We ran r²SCAN+SOC on the (110) surface of TiNbCN (I41md) (7.7 Å film) and found that its density of states within about 0.2 eV of the Fermi level is 0.396 states/eV per atom.
When a (11-20)-oriented AuCoS2 surface (R-3m) (10.0 Å slab) is calculated with DFT-r2SCAN, the surface energy is 0.87 J/m².
We ran DFT-PBEsol on TiSi2C3 (P3m1) (remark: doubtful) and found that its electron effective mass is 0.82 electron masses.
When tellurium substituting for calcium (TeCa) in Ca2Nb2O7 (Fd-3m) (1/8 substitution) is calculated with DFT-r2SCAN (remark: doubtful: two programs disagree under PBEsol), the largest spin moment on one atom is 0.546 μB.
When Mn2Ga (Fmmm) is calculated with optPBE-vdW, the density of states within about 0.4 eV of the Fermi level is 1.052 states/eV per atom, the spin polarisation near the Fermi level is -36.35 % and the largest spin moment on one atom is 3.293 μB.
We ran DFT-HSE06 on a (11-20)-oriented Ti3WRu4 surface (R-3m) (10.8 Å slab) and found that its work function is 4.70 eV.
We ran DFT-PBEsol on a (1 1 0)-oriented RhCoZnAl surface (F-43m) (4.1 Å slab) and found that its surface energy is 2.17 J/m².
When magnesium substituting for indium (MgIn) (next to 1 Al, 5 In and 8 Pd) in Pd4In3Al (P4/mmm) (1/12 substitution) is calculated with r²SCAN+SOC, the density of states within about 0.4 eV of the Fermi level is 0.297 states/eV per atom.
When a (1 1 0)-oriented ZrTi2Ru3 surface (P4/mmm) (4.4 Å slab) is calculated with GAM (remark: doubtful: it includes the strain energy of another functional's geometry), the surface energy is 2.51 J/m².
When a (1 0 0)-oriented TiNiGeSi surface (Pmn21) (3.8 Å slab) is calculated with vdW-DF-cx, the work function is 4.44 eV.
When a neutral titanium vacancy (VTi) in cubic Rb2TiF6 (36 atoms per supercell) is calculated with DFT-HSE06, the theoretical gap between filled and empty levels is 2.341 eV, the net spin moment of the cell is 2 μB and the largest spin moment on one atom is 0.754 μB.
When a (1 0 1)-oriented NbGa surface (I41/amd) (10.7 Å slab) is calculated with DFT-r2SCAN, the theoretical band gap is 0.00 eV.
When a neutral Sb vacancy in In2GaAsSb2 (I-4m2) (30-atom cell, from the pure elements) is calculated with N12 (remark: doubtful: it includes the strain energy of another functional's geometry), the formation energy is 2.21 eV.
When a neutral rhodium vacancy (VRh) in RhB (P63/mmc) (B-rich environment, 32 atoms per supercell) is calculated with DFT (LDA) (remark: doubtful: it includes the strain energy of another functional's geometry), the formation energy is 2.52 eV.
When neutral antisite arsenic on the gallium sublattice (AsGa) in InGaAl4As6 (P3m1) (48 atoms per supercell) is calculated with DFT-r2SCAN, the net spin moment of the cell is 0.000 μB and the largest spin moment on one atom is 0.000 μB.
We ran DFT-r2SCAN on a (0 0 1)-oriented Nb6Mo5Rh surface (Immm) (20.3 Å slab) and found that its surface energy is 2.95 J/m².
We ran DFT-PBEsol on niobium substituting for silicon (NbSi) in beta-Si3N4 (1/18 substitution) (remark: doubtful: differences from other cells or methods may come from unequal k-meshes, smearings or other settings) and found that its largest spin moment on one atom is 0.409 μB.
When Na substituting for Sr in SrCuZn3 (C2/c) (1 in 6) is calculated with MACE-MPA-0 (machine-learned potential), the substitution energy is 1.23 eV.
We ran DFT-PBEsol on ZrGa2Al3 (C2/c) and found that its lowest optical phonon at the zone centre (negative if imaginary) is 56.43 cm⁻¹.
When a (1 1 0)-oriented RuB surface (I41md) (9.0 Å slab) is calculated with WC, the theoretical band gap is 0.00 eV.
When In substituting for Pd in B2 MnPd (Pm-3m) (1 in 16) is calculated with DFT-r2SCAN (remark: not the ground state), the lattice constant a is 3.125 Å, the mean distance from the doped site to its 8 nearest neighbours is 2.778 Å and the change in volume per atom is 1.296 %.
We ran DFT-PBEsol on a neutral antimony vacancy (VSb) in Sn3Sb2As (I4/mmm) (30 atoms per supercell, pure elements as reference) and found that its formation energy is 0.88 eV.
When the neutral tungsten self-interstitial (W_i) in WAs2 (C2/m) (W-rich environment, 36 atoms per supercell) is calculated with DFT-PBEsol, the formation energy is 4.18 eV.
We ran DFT (LDA) on a neutral zinc vacancy (VZn) in MgPd2Zn (I4/mmm) (32 atoms per supercell) and found that its density of states within about 0.4 eV of the Fermi level is 0.253 states/eV per atom.
We ran DFT-r2SCAN on cadmium substituting for aluminum (CdAl) (10-fold site) in LaAl (Cmcm) (1/16 substitution) and found that its density of states within about 0.4 eV of the Fermi level is 0.619 states/eV per atom.
When chalcopyrite-type ZnSiP2 is calculated with evGW0@r²SCAN, the theoretical widest gap near the Fermi level is 2.054 eV and the theoretical gap between filled and empty levels is 2.054 eV. As measured, it has a band gap of 2.13 eV (77 K, pseudodirect, possibly indirect or defect-related; E perpendicular to c, absorption).
When Ca5NbO6 (C2/m) is calculated with SevenNet-0 (machine-learned potential), the shear modulus (Hill average) is 56.80 GPa, the Young's modulus (Hill average) is 145.7 GPa, the highest zone-centre vibration of the computed cell is 397.9 cm⁻¹, the Poisson's ratio (Hill average) is 0.282, the longitudinal speed of sound in a polycrystal is 6.832 km/s and the transverse speed of sound in a polycrystal is 3.763 km/s.
When a (1 0 0)-oriented In5GaP6 surface (C2) (6.2 Å slab) is calculated with MS0, the ionization energy is 5.40 eV.
We ran DFT-HSE06 on a (0 1 0)-oriented CuNi3Sn2Sb surface (Cm) (4.0 Å slab) and found that its density of states within about 0.2 eV of the Fermi level is 0.539 states/eV per atom.
We ran HSEsol on a (0 0 1)-oriented MgCd2SSe2 surface (Immm) (11.7 Å slab) and found that its ionization energy is 5.94 eV.
When a neutral titanium vacancy (VTi) in Ti3ZnN (P63/mmc) (30 atoms per supercell, pure elements as reference) is calculated with r²SCAN+D3(BJ)-ATM, the formation energy is 3.42 eV.
We ran optB88-vdW on manganese substituting for germanium (MnGe) in Fe3Ge (Fm-3m) (1/8 substitution) (remark: doubtful: it includes the strain energy of another functional's geometry) and found that its substitution energy is 0.63 eV.